DFT results

At the r²SCAN level, an O vacancy near the interface of amorphous SiO2 on amorphous InGaZnO4 (3.3 Å into the amorphous InGaZnO4 from interface 1, at a site bonded to 1 Ga + 1 In + 2 Zn) (remark: one site in one model; one charge is only metastable; the glass itself may hold the carrier; includes a wider rearrangement of the stack; not converged with the cell's size; a lower structure may be missing; the same calculation in HSE06 missed its lab check) shows a transition level above valence band of amorphous InGaZnO4 (+2/0) of 1.96 eV.

According to r2SCAN+rVV10//rev-vdW-DF2, the reaction SiH2Br2* → SiHBr2* + H* on Si-terminated C49-TiSi2(021) (axes a < c < b) (remark: the same calculation in rev-vdW-DF2 missed its lab check; DFT didn't follow the whole path) has an activation barrier from the adsorbed reactant of 0.15 eV and an energy of the transition state relative to the gas-phase reactant of -0.23 eV.

At the CCSD(T)//ωB97X-D3(BJ) level, the gas-phase electron-impact dissociative ionization e + HfO2 → HfO⁺ + O + 2e (remark: not checked against measurements) shows a thermochemical threshold energy at 0 K of 13.17 eV.

At the LDA on PBEsol geometries level, chemical (antisite) disorder in TiAl (titanium aluminide) in P4/mmm (S_LRO = 0.75, versus 1 for the ordered crystal and 0 for random site occupancy) shows a density of states at the Fermi level of 0.88 states/(eV atom) and an energy above the perfect crystal of 0.060 eV/atom.

According to DD-PBE0 on HSE06 geometries, a C-on-N substitution (C_N) in w-aluminum nitride (charge 0, spin 1/2, about Cs symmetry, nucleus: Al with 4 N at 1.89 to 1.91 Å, 2.98 Å from the atom with the most spin) has a quadrupole coupling eQVzz/h of ²⁷Al of 2.77 MHz and a net spin on the atom (in its Voronoi cell) of 0.000 electrons.

According to r²SCAN, polar orthorhombic (Pca21) HfO2 with Al on 6.25% of the cation sites and Ta on 6.25% of the cation sites ((001) film at -2% biaxial strain, one quasi-random Hf28Al2Ta2O64 cell) (remark: not checked against measurements) has a mean static permittivity (at fixed strain) of 20.5, a static permittivity normal to the film (at fixed strain) of 22.0, a mean optical permittivity of 4.72, a static permittivity along the long axis a (at fixed strain) of 18.1, a static permittivity along b (at fixed strain) of 21.5 and a static permittivity along the polar axis c (at fixed strain) of 22.0.

According to r2SCAN on r2SCAN+rVV10 geometries, a surface Si atom (bonded to 3 N, and to O of the adsorbate; 0.1 Å below the adsorbate-free surface's top heavy atom) beside reacted MeOH (split into CH3O (on Si) and H (on N)) on clean β-Si3N4(0001) slab (surface concentration Γ = 0.67 nm⁻²) (remark: the surface is metastable, as it has a lower form; other products may be lower) has a Bader charge of Si (ground state) of 3.12 e and a Bader charge of Si (with the core hole, counting its charge) of 3.14 e.

At the transition-state theory on r2SCAN+rVV10 level, the reaction O-H* + BCl3 → O-BCl2* + HCl (first ligand exchange) on α-cristobalite SiO2(101) with 4.9 single silanols per nm² (1.63 nm² cell) (remark: this method missed its lab check on barriers; a lower path may exist; other bonds change too) shows a log10 of the rate of crossing the barrier in s⁻¹ (from the gas at 1 Torr, per free site, 100 °C) of 3.8, a log10 of the rate of crossing the barrier in s⁻¹ (from the gas at 1 Torr, per free site, 200 °C) of 3.1, a log10 of the rate of crossing the barrier in s⁻¹ (from the gas at 1 Torr, per free site, 300 °C) of 2.6 and a log10 of the rate of crossing the barrier in s⁻¹ (from the gas at 1 Torr, per free site, 400 °C) of 2.3.